LiAs3O4Cl2 (P1) | r²SCAN+rVV10 | mass density 3.77 g/cc | E_hull (compound itself excluded from the hull) 31 meV per atom | cohesive energy E_c 3.87 eV per atom
ClSbTe (Pnma) | r²SCAN+rVV10 | mass density 5.27 g/cc | E_hull (compound itself excluded from the hull) 8 meV per atom | cohesive energy E_c 2.76 eV per atom
BeNbZn (Imma) | DFT (PBE) | mass density 6.95 g/cc | E_hull (compound itself excluded from the hull) 39 meV per atom | cohesive energy E_c 4.09 eV per atom | total density of states (TDOS) at E_F 0.37 per eV per atom
Cd₂InLu (P4/mmm) | DFT (PBEsol) | mass density 9.66 g/cc | total density of states (TDOS) at E_F 0.58 per eV per atom